First-principles data

- Si-I, substitutional manganese atom (MnSi), charge 0, spin 3/2, about C3v symmetry, nucleus: Mn with 4 Si at 2.42 to 2.48 Å, part of the defect and with the most spin: HSE06 hybrid DFT (remark: transition-metal guests' couplings missed their lab check; may be spin-contaminated; the orbital term is left out, and may be large) ⁵⁵Mn Fermi contact parameter -44.0 MHz, ⁵⁵Mn dipolar HFC constant (A∥ − A_iso)/2 15.9 MHz